First-principles data

[r2SCAN meta-GGA] silicon carbide (SiC) (F-43m), C-site P in the core of the 90° C-core Shockley partial, Burgers vector 1/6⟨112⟩, line along ⟨110⟩, glide plane (111), core structure: glide set, with the double-period reconstruction, one defect per 12.3 Å of line: nearest-neighbor distance of P in bulk, q = +1 = 2.15 Å, Löwdin charge of P in the bulk, charge state +1 = -0.09 e
[DFT (PBEsol)] rhodium metal (Rh) (Fm-3m), phosphorus replacing rhodium at the pure edge (1/2)⟨110⟩ dislocation, dislocation with b = 1/2⟨110⟩ lying along ⟨112⟩ in the (111) slip plane, defect–image distance 9.3 Å along the line: distance between P and its closest neighboring atom in the bulk = 2.64 Å, q_Löwdin(P), bulk = -0.13 e